Calculations on vacancy-ordered double perovskite Rb2WCl6 (Fm-3m) (-1% biaxial strain in the (111) plane) with DFT-r2SCAN yield an average DOS within approximately ±0.2 eV of the Fermi level of 1.161 states/eV per atom.
With DFT-r2SCAN, we obtain for orthorhombic CoWP (Pnma) (under uniaxial strain of +1% in the [010] direction) an a-axis lattice constant of 5.731 Å, a lattice constant b of 3.766 Å, a c-axis lattice parameter of 6.676 Å, a volumetric mass density of 12.62 g/cm³, a mean distance to the closest neighbouring atom of 2.226 Å and a shortest bond length from Co to its first coordination sphere of 2.162 Å.
With MS2, we obtain for a 2D sheet of germanium carbide (uniaxial strain of +0.8% parallel to the shortest primitive vector) a ΔE vs. the undeformed cell of 1.248 meV per atom and an in-plane uniaxial stress (+ tensile, − compressive) of 1.174 N/m.
Calculations on monoclinic MnBiTe₃ (C2/m) (+1.5% shear deformation between [001] and [010]) with rev-vdW-DF2 yield a max. atomic spin moment m_s of 2.919 Bohr magnetons, a ΔE vs. the undeformed cell of 0.008 meV per atom and a shear stress component of 0.002 GPa.